In4GaP5 [Imm2, no. 44] | r2SCAN | lattice constant a: 4.106 Å | lattice constant b: 20.57 Å | lattice constant c: 5.815 Å
beta-SiC, (110) surface plane, 7.7 Å thick hydrogen-passivated film | PBE | theoretical smallest direct gap: 2.210 eV [measured: bulk SiC (cubic, F-43m): smallest direct gap = 6.0 eV (300 K)]
BiSbTe3 [Cm, no. 8] | SevenNet-0+D3(BJ) (machine-learned potential) | formation energy: -0.2 eV/atom
BiAs [R3m, no. 160] | PET-OMat-S (machine-learned potential) | volume: 29 Å³/atom
Be4Te3Se [P-43m, no. 215], Bi substitutional on Te (Bi_Te), 1 of 12 replaced | PBEsol | substitution energy: 2.3 eV
MgCd2S2Se [P3m1] | HSE06@PBE | theoretical band gap: 2.3 eV
Sc4InN5 [I4/m, no. 87], (001) surface plane, 6.8 Å thick film | PBEsol | mean distance to the nearest neighbour: 2.189 Å | distance between the film's outermost nuclei: 4.550 Å | shortest distance between two atoms: 2.171 Å
CaMgSi [Pnma, no. 62], Ta substitutional on Ca (Ta_Ca), 1 of 8 replaced | MACE-MPA-0 (machine-learned potential) | substitution energy: 2.5 eV
KO3Br [R3m, no. 160], neutral O monovacancy (V_O), simulation box of 45 atoms | PBE | mean outward shift of the defect site's first shell of neighbours: -0.209 Å | largest shift of a host atom: 0.311 Å
PdPt7Ge4Si4 [Cm, no. 8] | LDA | density of states within about 0.4 eV of the Fermi level: 0.255 states/eV per atom | energy of mixing from Pd2GeSi and Pt2GeSi in the Cm structure: -10.11 meV/atom
AuGaO2 [P63/mmc, no. 194], Zn substitutional on Ga (Zn_Ga), doped with 12.5% zinc | PBE | density of states within about 0.4 eV of the Fermi level: 0.154 states/eV per atom
Li4TiO4 [Cmcm], neutral Ti vacancy, 36-atom cell, from the pure elements | PBE | formation energy: 15.3 eV